Task: estimate the r2SCAN meta-GGA result for Zr4H [#156] (remark: the magnetic order is undecided).
Answer: net moment 0.1 μB/atom

Task: estimate the r2SCAN+rVV10 result for the (0001) surface of Sc3Hf4N8 [R-3m].
Answer: surface energy 0.6 J/m2

Task: estimate the HSE06 hybrid DFT result for Tl2TiO3 [#62].
Answer: energy of formation -1.9 eV/atom

Task: estimate the r2SCAN meta-GGA result for Hf3Os2Pd2 [I4/mmm].
Answer: net moment 0.0 μB/atom